r2SCAN-D4//ωB97X-D3(BJ) predicts that the reaction SiCl(NCO)(g) + e⁻ → Si(NCO)⁺(g) + Cl(g) + 2e⁻ (remark: not checked against measurements) has a 0 K thermochemical limit for the reaction of 11.51 eV. r2SCAN-D4//ωB97X-D3(BJ) gives the gas-phase ion-pair formation e⁻ + AuMe(CNMe) → Au(CNMe)⁺ + CH3⁻ + e⁻ (CNMe: methyl isocyanide) (remark: not checked against measurements) a 0 K thermochemical limit for the reaction of 10.03 eV. ωB97M-V//ωB97X-D3(BJ) gives the gas-phase dissociative electron attachment e⁻ + SiH3(tBu) → SiH3 + tBu⁻ (remark: not checked against measurements) a 0 K thermochemical limit for the reaction of 3.52 eV. ωB97M-V//ωB97X-D3(BJ) predicts that dissociative electron attachment to gas-phase MgI2 yielding I⁻ and MgI (remark: not checked against measurements) has a 0 K thermochemical limit for the reaction of 0.44 eV. r2SCAN-D4//ωB97X-D3(BJ) predicts that the gas-phase dissociative ionization e⁻ + OsO3F2 → OsO2F2 + O⁺ + 2 e⁻ (remark: not checked against measurements) has a 0 K thermochemical limit for the reaction of 17.82 eV. ωB97M-V//ωB97X-D3(BJ) gives the gas-phase dissociative ionization e⁻ + MoCpCl(CO)2 → MoCp(CO)2 + Cl⁺ + 2 e⁻ (remark: not checked against measurements; a ground state's spin is unsure) a 0 K thermochemical limit for the reaction of 16.94 eV. r2SCAN-D4//ωB97X-D3(BJ) gives the gas-phase dissociative electron attachment e⁻ + YCl3(OMe2) → YCl2(OMe2) + Cl⁻ (remark: not checked against measurements) a 0 K thermochemical limit for the reaction of 2.02 eV. PBE0-D3(BJ)//ωB97X-D3(BJ) predicts that the reaction MoH(CO)5(g) + e⁻ → Mo(CO)5⁺(g) + H(g) + 2e⁻ (remark: not checked against measurements) has a 0 K thermochemical limit for the reaction of 9.79 eV. ωB97M-V//ωB97X-D3(BJ) predicts that the gas-phase dissociative ionization e⁻ + GaCl(OMe) → GaCl⁺ + OCH3 + 2 e⁻ (remark: not checked against measurements) has a 0 K thermochemical limit for the reaction of 11.26 eV. ωB97M-V//ωB97X-D3(BJ) gives dissociative electron attachment to gas-phase TeCl(SH) yielding Cl⁻ and Te(SH) (remark: not checked against measurements) a 0 K thermochemical limit for the reaction of -1.01 eV. CCSD(T)//ωB97X-D3(BJ) predicts that the gas-phase dissociative electron attachment e⁻ + SiHFCl → SiHF⁻ + Cl (remark: not checked against measurements) has a 0 K thermochemical limit for the reaction of 2.64 eV. r2SCAN-D4//ωB97X-D3(BJ) predicts that the ionizing collision of an electron with a free BF3(NH3) molecule producing BF2(NH3) + F⁺ + 2e (remark: not checked against measurements) has a 0 K thermochemical limit for the reaction of 24.70 eV. CCSD(T)//ωB97X-D3(BJ) predicts that the gas-phase ion-pair formation e⁻ + GeMeBr3 → GeMeBr2⁺ + Br⁻ + e⁻ (remark: not checked against measurements) has a 0 K thermochemical limit for the reaction of 7.56 eV. B2GP-PLYP-D3(BJ)//ωB97X-D3(BJ) gives the gas-phase dissociative electron attachment e⁻ + Si(NH2)4 → Si(NH2)3⁻ + NH2 (remark: not checked against measurements) a 0 K thermochemical limit for the reaction of 4.13 eV. PBE0-D3(BJ)//ωB97X-D3(BJ) gives the ionizing collision of an electron with a free NbOF3 molecule producing NbF3 + O⁺ + 2e (remark: not checked against measurements; a ground state's spin is unsure) a 0 K thermochemical limit for the reaction of 21.38 eV. CCSD(T)//ωB97X-D3(BJ) gives the gas-phase electron-impact dissociative ionization AsN + e⁻ → As⁺ + N + 2e⁻ (parent molecule: arsenic mononitride) (remark: an atom's spin-orbit lowering may be too small) a 0 K thermochemical limit for the reaction of 14.55 eV. ωB97M-V//ωB97X-D3(BJ) gives the gas-phase dissociative electron attachment e⁻ + HfEt(NMe2)2 → HfEt(NMe2)⁻ + NMe2 (remark: not checked against measurements) a 0 K thermochemical limit for the reaction of 3.65 eV. ωB97M-V//ωB97X-D3(BJ) gives the gas-phase dissociative electron attachment e⁻ + CH2(SiMe3)2 → CH2SiMe3 + SiMe3⁻ (parent molecule: bis(trimethylsilyl)methane) (remark: not checked against measurements) a 0 K thermochemical limit for the reaction of 3.11 eV. r2SCAN-D4//ωB97X-D3(BJ) gives the gas-phase dissociative electron attachment e⁻ + TiCl3(OPh) → TiCl2(OPh)⁻ + Cl (remark: not checked against measurements) a 0 K thermochemical limit for the reaction of 2.76 eV. PBE0-D3(BJ)//ωB97X-D3(BJ) gives the gas-phase dissociative ionization e⁻ + SiF3(NEtMe) → SiF2(NEtMe) + F⁺ + 2 e⁻ (remark: not checked against measurements) a 0 K thermochemical limit for the reaction of 24.14 eV. r2SCAN-D4//ωB97X-D3(BJ) predicts that the gas-phase ion-pair process e⁻ + SnH3(CF3) → SnH3⁺ + CF3⁻ + e⁻ (remark: not checked against measurements) has a 0 K thermochemical limit for the reaction of 8.83 eV. CCSD(T)//ωB97X-D3(BJ) predicts that the gas-phase dissociative ionization e⁻ + n-C5H12 → nBu⁺ (rearranged) + CH3 + 2 e⁻ (parent molecule: pentane) has a 0 K thermochemical limit for the reaction of 10.89 eV. r2SCAN-D4//ωB97X-D3(BJ) gives the gas-phase dissociative electron attachment e⁻ + TiF4(NMe3) → TiF3(NMe3)⁻ + F (remark: not checked against measurements; a ground state's spin is unsure) a 0 K thermochemical limit for the reaction of 5.86 eV. CCSD(T)//ωB97X-D3(BJ) gives the gas-phase dissociative ionization e⁻ + InHMe → InH + CH3⁺ + 2 e⁻ (remark: not checked against measurements) a 0 K thermochemical limit for the reaction of 10.86 eV. r2SCAN-D4//ωB97X-D3(BJ) predicts that the gas-phase dissociative electron attachment e⁻ + GaH2(NMe2) → GaH2 + NMe2⁻ (remark: not checked against measurements) has a 0 K thermochemical limit for the reaction of 2.82 eV. B2GP-PLYP-D3(BJ)//ωB97X-D3(BJ) predicts that the gas-phase dissociative ionization e⁻ + InBr3(NCMe) → InBr2(NCMe) + Br⁺ + 2 e⁻ (NCMe: acetonitrile) (remark: not checked against measurements) has a 0 K thermochemical limit for the reaction of 15.11 eV. CCSD(T)//ωB97X-D3(BJ) predicts that the reaction HfS2(g) + e⁻ → HfS⁺(g) + S(g) + 2e⁻ (remark: not checked against measurements) has a 0 K thermochemical limit for the reaction of 12.04 eV. PBE0-D3(BJ)//ωB97X-D3(BJ) gives dissociative electron attachment to gas-phase InFCl yielding InF⁻ + Cl (remark: not checked against measurements) a 0 K thermochemical limit for the reaction of 1.51 eV. r2SCAN-D4//ωB97X-D3(BJ) predicts that dissociative electron attachment to gas-phase CoCl2(AsH3) yielding CoCl(AsH3)⁻ + Cl (remark: not checked against measurements; a ground state's spin is unsure) has a 0 K thermochemical limit for the reaction of 2.55 eV. B2GP-PLYP-D3(BJ)//ωB97X-D3(BJ) gives the gas-phase dissociative ionization e⁻ + InHMeCl → InHMe⁺ + Cl + 2 e⁻ (remark: not checked against measurements) a 0 K thermochemical limit for the reaction of 10.42 eV. PBE0-D3(BJ)//ωB97X-D3(BJ) gives the gas-phase ion-pair formation e⁻ + InMe2(NMe2) → InMe2⁺ + NMe2⁻ + e⁻ (remark: not checked against measurements) a 0 K thermochemical limit for the reaction of 7.95 eV. ωB97M-V//ωB97X-D3(BJ) gives the ionizing collision of an electron with a free CHBr molecule producing CH + Br⁺ + 2e (remark: a ground state's spin is unsure) a 0 K thermochemical limit for the reaction of 15.02 eV.